LAK on r2SCAN geometries gives a Zn atom (bonded to 4 O at 1.88 to 2.16 Å) in amorphous InGaZnO4 quenched at 270 K/ps (pristine structure from quench run 6) (remark: such values missed their lab check; a learned potential made the glass) a quadrupole coupling C_Q of ⁶⁷Zn of 35.9 MHz.